a (001)-oriented Ca2In2O5 surface [Pnma] was studied in DFT (r2SCAN), where its surface energy γ equals 1.13 J m⁻².
a (213)-oriented Ba2CuIrO6 surface [I4/m] was studied in DFT (r2SCAN) (remark: may be polar), where its surface energy γ equals 0.89 J m⁻².
a (01-1)-oriented Ag16Cu8RhP7Se32 surface [P1] was studied in DFT (r2SCAN), where its surface energy γ equals 0.25 J m⁻².
The (121) surface of Mg2GeSe4 [Pnma] was studied in r²SCAN+rVV10, where its surface energy γ equals 0.53 J m⁻².
The (001) surface of Cu16Hg7OsSi8Te24S8 [Cm] was studied in r²SCAN+rVV10, where its surface energy γ equals 0.45 J m⁻².
a (01-15)-oriented SrSc2O surface [R-3m] was studied in DFT (r2SCAN) (remark: perhaps lowered by a distortion), where its surface energy γ equals 0.51 J m⁻².
Within DFT (r2SCAN), the (011) surface of CeRuAl [Pnma] is found to have a surface energy γ of 1.39 J m⁻².
a (121)-oriented HfZnAl surface [Imma] was studied in DFT (r2SCAN), where its surface energy γ equals 1.85 J m⁻².
Within RPBE, a (041)-oriented BaRhSn4 surface [Cmcm] is found to have a surface energy γ of 0.42 J m⁻².
Within DFT (PBEsol), a (10-14)-oriented UZrC2 surface [R-3m] is found to have a surface energy γ of 1.75 J m⁻².
a (131)-oriented Rb2KGdI6 surface [C2] was studied in r²SCAN+rVV10, where its surface energy γ equals 0.19 J m⁻².
a (110)-oriented sulvanite-type Cu3TaSe4 surface was studied in DFT (r2SCAN), where its surface energy γ equals 0.60 J m⁻².
Within RPBE, a (0001)-oriented CdSn2As2 surface [R-3m] is found to have a surface energy γ of 0.20 J m⁻².
Within DFT (r2SCAN), a (01-12)-oriented Ti3Cu4Al2 surface [P-3m1] is found to have a surface energy γ of 2.01 J m⁻².
a (11-2)-oriented PaSbO5 surface [C2/c] was studied in DFT (r2SCAN), where its surface energy γ equals 1.01 J m⁻².
Within DFT (r2SCAN), a (0001)-oriented ZrTi2C2 surface [R-3m] is found to have a surface energy γ of 1.70 J m⁻².